- adsorbed MoO₂Br₂ on Mo(110) with preadsorbed H at 10.7 atoms/nm², A = 1.12 nm²: optB88-vdW//rev-vdW-DF2 (remark: the same calculation in rev-vdW-DF2 missed its lab check on clean surfaces; it may split as it lands) ΔE_ads (negative for stable adsorption) -4.33 eV, adsorption energy penalty vs. the clean surface (positive = weaker binding) 1.04 eV
- Cr-doped, O-deficient tetragonal ZrO₂ (P42/nmc) with Cr on 12.5% of cation sites and compensating vacancies on 3.12% of O sites, fully relaxed, single Zr₂₈Cr₄O₆₂ SQS: DFT-LDA (remark: not checked against measurements; the tetragonal cell is distorted, and is tetragonal only on average) smallest of the three pseudocubic lattice parameters 4.999 Å, intermediate pseudocubic lattice parameter 5.044 Å, longest edge of the pseudocubic cell 5.073 Å
- isolated system of one neutral calcium atom and one neutral cobalt atom, lowest-energy electronic solution found, head-on encounter, energy as ECM: scalar-relativistic CCSD(T) (remark: not checked against measurements; less sure, as one determinant describes the pair poorly) minimum internuclear distance at a collision energy of 3 eV 1.613 Å
- Al-for-Zr substitution in a monoclinic ZrO₂(010) stack with TiN(001) electrodes on both sides and 5.5 extra O per nm², in monoclinic ZrO₂, 8.4 Å from the outermost electrode layer at interface 1, site with 7 O nearest neighbours, areal density 9.2×10¹³ cm⁻²: LAK (remark: one site in one model; not checked against measurements) E_form at the electrode's EF, chemical potentials from fcc Al and hcp Zr 2.70 eV
- amorphous HfO₂ with a surface OH density of 6.7 nm⁻², C atom (bonded to 3 H and Al; C-Al 1.96 Å) of intact adsorbed AlMe2Cl, adsorption density 0.84 nm⁻²: HSE06 ΔSCF on r2SCAN+rVV10 geometries (remark: not checked against measurements; one small patch, and a learned potential made the glass) C 1s core-level shift with respect to C bound to 3 H and Al in gaseous dimethylaluminum chloride -2.36 eV
- SiHF₃ on Rh(111): detailed balance with unit sticking on optB88-vdW//rev-vdW-DF2 (remark: the same calculation in rev-vdW-DF2 missed its lab check on binding energies; some starts fell apart, so it may be short-lived) log10 of the desorption rate constant in s⁻¹ at 200 °C 12.3, log10 of the desorption rate constant in s⁻¹ at 300 °C 12.7, log10 of the desorption rate constant in s⁻¹ at 400 °C 12.9
- perovskite SrTiO3, (001) film clamped to the lattice of LaNiO3, space group I4cm: r2SCAN+rVV10 (remark: not checked against measurements) effective coordination number of Ti 5.7, max. Ti displacement from ideal site 0.12 Å, max. O displacement from ideal site 0.24 Å
- zinc-blende GeSi (space group F-43m), interstitial W: r2SCAN with HSE06 band edges (remark: a lower state may be missing; such peaks were too low in GaN) peak photon energy emitted if electron capture by the +1 charge state is radiative 0.67 eV
- reaction Ti(N(CH₃)₂)4(g) + SiH₄(g) → Ti(N(CH₃)₂)3(SiH₃)(g) + HN(CH₃)₂(g): transition-state theory with Eckart tunneling on PW6B95-D3(BJ)//ωB97X-D3(BJ) (remark: not checked against measurements) log10 of the high-pressure-limit rate constant (cm³ molecule⁻¹ s⁻¹) at 100 °C -30.1, log10 of the high-pressure-limit rate constant (cm³ molecule⁻¹ s⁻¹) at 200 °C -26.5, log10 of the high-pressure-limit rate constant (cm³ molecule⁻¹ s⁻¹) at 300 °C -24.1, log10 of the high-pressure-limit rate constant (cm³ molecule⁻¹ s⁻¹) at 400 °C -22.4
- cubic BP, interstitial Si atom (Siᵢ), q = +2, without phonon-carrier scattering: PBEsol (partly with r2SCAN force constants) + T-matrix and Boltzmann transport (remark: the same calculation in r2SCAN missed its lab check on dopants that give free carriers; from a small supercell, whose images affect the defect strongly; the force constants are rough) kL (300 K, defect conc. 1e17 cm⁻³) 493 W/m-K, lattice thermal conductivity κL (300 K, 1e18 defects/cm³) 474 W/m-K, 300 K lattice thermal conductivity at a defect density of 1E19 cm-3 374 W/m-K, lattice thermal conductivity (LTC) with 1 × 10^20 defects/cm^3 at T = 300 K 194 W/m-K, kL (300 K, defect conc. 1e21 cm⁻³) 77.8 W/m-K
- isolated system of one neutral rhodium atom and one neutral cadmium atom, different orbitals for different spins, lowest state found: scalar-relativistic Hartree-Fock (remark: unlike r2SCAN's) difference between the numbers of majority- and minority-spin electrons at 0.35 Å 5, difference between the numbers of majority- and minority-spin electrons at 0.45 Å 7, difference between the numbers of majority- and minority-spin electrons at 1.1 Å 5, difference between the numbers of majority- and minority-spin electrons at 2 Å 3, difference between the numbers of majority- and minority-spin electrons at 2.2 Å 3, difference between the numbers of majority- and minority-spin electrons at 2.4 Å 3
- B2 adsorbed on Ir(211): RPBE//rev-vdW-DF2 (remark: the same calculation in rev-vdW-DF2 missed its lab check) formation energy relative to BH₃(g) and H₂(g) -2.66 eV